zinc selenide, biaxially strained by +1% in the (001) plane; DFT-PBEsol; density 5.332 g/cm³; average distance from each atom to its closest neighbor 2.444 Å; d_min(Zn–first shell) 2.444 Å; maximum first-shell bond length around zinc 2.444 Å; εzz (z normal to the (001) plane) -1.212 %; vs lab value: unstrained ZnSe (F-43m): density 5.3 g/cm³ (polycrystal, hot-pressed)
SnInAu [P4/nmm]; DFT (r2SCAN); density 9.734 g/cm³; average distance from each atom to its closest neighbor 2.873 Å; lattice parameter a 4.685 Å; cell length c 6.691 Å; average Sn-site bond length (4 nearest neighbors) 2.895 Å
ordered SnSb0.25As0.75 [Pm-3m]; DFT-PBEsol; density 6.914 g/cm³; average distance from each atom to its closest neighbor 2.911 Å; lattice parameter a 5.821 Å; average bond length from As to its 6 closest atoms 2.911 Å; average bond length from Sb to its 6 closest atoms 2.911 Å
VZrN [P4/nmm]; DFT-PBEsol; density 6.922 g/cm³; average distance from each atom to its closest neighbor 2.088 Å; lattice parameter a 3.206 Å; cell length c 7.288 Å; average Zr-site bond length (5 nearest neighbors) 2.266 Å
D022 niobium trialuminide; DFT-PBEsol; density 4.611 g/cm³; average distance from each atom to its closest neighbor 2.703 Å; lattice parameter a 3.823 Å; cell length c 8.566 Å; average Al-site bond length (12 nearest neighbors) 2.815 Å; vs lab value: a = 3.844, c = 8.605 Å (D022); NbAl3 (DO22, I4/mmm): density 4.5 g/cm³ (approximate)
lithium nitrate [R-3c]; DFT (r2SCAN); density 2.454 g/cm³; average distance from each atom to its closest neighbor 1.431 Å; lattice parameter a 4.664 Å; cell length c 14.86 Å; average Li-site bond length (6 nearest neighbors) 2.121 Å; vs lab value: density 2.38 g/cm³ (given as specific gravity), a = 4.68, c = 15.23 Å (G0_1 type)
potassium [Im-3m], -1% strain applied along the [110] axis; DFT-PBEsol; density 0.906 g/cm³; average distance from each atom to its closest neighbor 4.506 Å; d_min(K–first shell) 4.506 Å; maximum first-shell bond length around potassium 4.569 Å; mean lateral strain ε_lat 1.046 %; vs lab value: unstrained K (bcc, Im-3m): density 0.86 g/cm³
AgSn [P-3m1]; DFT-PBEsol; density 8.783 g/cm³; average distance from each atom to its closest neighbor 2.902 Å; lattice parameter a 3.178 Å; cell length c 9.798 Å; average Sn-site bond length (12 nearest neighbors) 3.203 Å